Calculated properties

When Ag on the Al site at the Σ5 (310)[001] symmetric tilt grain boundary of L1_2 Al3Sc (solute concentration per unit boundary area: 1.89 nm⁻²) is calculated with LAK + Landauer transport (remark: the same calculation in r2SCAN missed its lab check on pure metals' clean boundaries; may not be converged), the additional specific resistance due to the solute is 0.18 fΩ m², the specific resistance (resistance × area) is 1.99 fΩ m², the electron reflection coefficient R (mean) is 53.4 % and the area-normalised Landauer conductance, G/A is 0.2686 ×10¹⁵ S/m².

When a bilayer of WSSe (Se-W-S from the bottom) on WSSe (S-W-Se from the bottom) sliding from AbA BcB to AbA CaC stacking (at -2% biaxial strain, sites lettered from the bottom, anions in capitals) is calculated with r2SCAN+rVV10 (remark: not checked against measurements), the a (constrained to the lattice constant of an identically strained monolayer) is 3.172 Å, the magnitude of the electrostatic potential step across a lone WSSe layer on this lattice is 0.736 V, the change in the electrostatic potential rise from the vacuum below to the vacuum above is 57.3 mV, the switchable vertical polarization in 2D (half the absolute difference in areal dipole density between the two states) is 0.254 pC/m, the interlayer binding energy is 21.93 meV/Å^2 and the energy barrier for interlayer sliding is 11.61 meV per unit cell.

When GaAlAs2 (P-4m2) with Zn on 6.25% of the Ga sites (6.8×10²⁰ cm⁻³) (ordered alloy, periodic array of neutral dopants, at the undoped r2SCAN lattice, no spin-orbit coupling) is calculated with LAK on r2SCAN geometries (remark: not checked against measurements), the ratio of free-hole concentration to dopant concentration is 1.

When La on Zr's site next to a vacancy of O in monoclinic ZrO2 in P21/c (charge -2, spin 1/2, on the O site with 3 Zr at a mean 2.09 Å, about C1 symmetry, nucleus: Zr with 6 O at 2.16 to 2.46 Å, with the most spin) is calculated with HSE, the ∫(ρ↑ − ρ↓) dV over the atom's Voronoi cell is 0.451 electrons, the s-orbital spin population in the atom's PAW sphere is 0.040 electrons, the p-orbital spin population in the atom's PAW sphere is 0.003 electrons, the d-orbital spin population in the atom's PAW sphere is 0.265 electrons and the Nf↑ − Nf↓ in the atom's PAW sphere is 0.001 electrons.

When the gas-phase ligand exchange WH(O)2Cl + SiH4 → WH2(O)2 + SiH3Cl is calculated with PBE0-D3(BJ)//ωB97X-D3(BJ) (remark: not checked against measurements), the activation enthalpy at 298 K relative to the separated reactants on the singlet surface is 88.9 kJ mol⁻¹.

We ran r²SCAN on an O atom (bonded to 3 Ga; 2.99 Å from the defect) at an O vacancy holding one H (charge -1; as H on metal; the missing O was bonded to 3 Ga; nearest metals Ga at 1.5 Å, Ga at 1.5 Å, Ga at 1.8 Å, Ga at 3.3 Å and Ga at 3.5 Å) in a-Ga-Zn-O (cation ratio Ga:Zn = 5:1) (remark: not checked against measurements; a learned potential made the glass; metals trap two of the electrons; without the cell's charged background, about 0.2 eV higher per unit of positive charge; with the core hole its sign may differ) and found that its O 1s binding energy shift in the initial-state approximation, relative to the O mean in the pristine film is -0.31 eV and its initial-state contribution to the O 1s binding energy shift, referenced to the same atom with no defect present is -0.30 eV.

We ran rev-vdW-DF2 on the reaction CH3OH* → CH3O* + H* on Mo(321) precovered with 1.2 PhEt per nm² (1.67 nm² cell, PhEt: ethylbenzene) (remark: this method missed its lab check on clean surfaces' barriers) and found that its activation energy from the adsorbed reactant is 0.25 eV and its reverse activation barrier from the separately adsorbed products is 2.10 eV.

We ran PBEsol (partly with r2SCAN force constants) + T-matrix and Boltzmann transport on a substitutional Sc impurity at the Zn site in rhombohedral GaInZnO4 in R3m (single-mode RTA at T = 300 K, ordered approximant, net defect charge +1 e, 1×10²⁶ defects/m³, e-ph scattering omitted) (remark: the same calculation in r2SCAN missed its lab check on dopants that give free carriers; the defect's scattering is probably a little low; the real, disordered material conducts heat much less well) and found that its phonon MFP at 50% thermal conductivity accumulation is 180 nm.